First-principles data

formula	system	theory	remark	result
La_Hf–V_O complex at the 180° (010) domain wall in orthorhombic Pca2_1 Hf0.5Zr0.5O2	with the tetragonal pattern reversed and the polar layers in register, which is locally Pbca, cations ordered in planes that alternate along c, charge +1, defect at (0, 0, 0) and (0.25, -0.25, 0.25) of the non-polar parent's cell, 3-fold O site, one defect per 53 Å² of wall	HSE06 on r2SCAN+rVV10 geometries	not checked against measurements; the defect's form is only metastable; uncorrected for its images' field, which can attract the wall	defect–domain-wall binding energy (positive = attractive) 0.063 eV; unsigned energy difference of the defect between the two domains 0.001 eV
180° domain wall on (21-30) in wurtzite-type ZnO containing an O vacancy	IDB* model, kink interval 2½ cells, step mechanism: kink motion, charge: 0, wall area per defect: 89 Å²	HSE06 on r2SCAN+rVV10 geometries	not checked against measurements	defect–domain-wall binding energy (positive = attractive) 0.108 eV; unsigned energy difference of the defect between the two domains 0.003 eV
Nd substituting for Hf at the 180° domain wall on (010) in ferroelectric orthorhombic (Pca2_1) Hf0.5Zr0.5O2	X_2^- mode changes sign across the DW, polar layers unshifted (locally Pbca), [001] layered cation ordering, q = -1, site (0, 0, 0) in the nonpolar reference cell, 1 defect/53 Å² of DW	HSE06 on r2SCAN+rVV10 geometries	not checked against measurements; uncorrected for its images' field, which can attract the wall	defect–domain-wall binding energy (positive = attractive) 0.070 eV; unsigned energy difference of the defect between the two domains 0.000 eV
H substituting for O at the 180° domain wall on (100) in ferroelectric orthorhombic (Pca2_1) HfO2	with the tetragonal pattern reversed and the polar layers in register, charge +1, defect at (0.25, 0.75, 0.25) of the non-polar parent's cell, 3-fold O site, one defect per 51 Å² of wall	LDA on r2SCAN+rVV10 geometries	not checked against measurements; the wall slides freely from some places; uncorrected for its images' field, which can attract the wall	defect–domain-wall binding energy (positive = attractive) 0.384 eV
180° domain wall on (10-10) in wurtzite-type GaN containing a N vacancy	inversion boundary IDB* with zigzag structure, defect with q = +1, periodic wall area 99 Å² per defect	PBEsol on r2SCAN+rVV10 geometries	not checked against measurements; uncorrected for its images' field, which can attract the wall	defect–domain-wall binding energy (positive = attractive) 0.236 eV; unsigned energy difference of the defect between the two domains 0.000 eV
Cr_Al at the 180° domain wall parallel to (21-30) in hexagonal wurtzite AlN	IDB* model, kink interval 2½ cells, step mechanism: kink motion, charge: 0, wall area per defect: 82 Å²	r2SCAN on r2SCAN+rVV10 geometries	not checked against measurements	defect–domain-wall binding energy (positive = attractive) 0.225 eV; unsigned energy difference of the defect between the two domains 0.000 eV
Al in place of Hf at the 180° domain wall on (110) in polar orthorhombic (Pca21) Hf0.5Zr0.5O2	with the tetragonal pattern reversed and the polar layers in register, cations ordered in planes that alternate along c, charge -1, defect at (0.5, 0.5, 0) of the non-polar parent's cell, one defect per 74 Å² of wall	r2SCAN on r2SCAN+rVV10 geometries	not checked against measurements; uncorrected for its images' field, which can attract the wall	defect–domain-wall binding energy (positive = attractive) 0.127 eV; unsigned energy difference of the defect between the two domains 0.001 eV
Si substituting for Zr at the 180° domain wall on (010) in ferroelectric orthorhombic (Pca2_1) ZrO2	tetragonal mode preserved across the wall, polar layers in registry, charge state 0, defect at (0, 0, 0) in the nonpolar parent cell, one defect per 54 Å² of wall	PBEsol on r2SCAN+rVV10 geometries	not checked against measurements; the defect partly reverses its neighbours; the wall slides freely from some places; the wall is held partway through a step, so it depends on the defects' spacing	defect–domain-wall binding energy (positive = attractive) 0.830 eV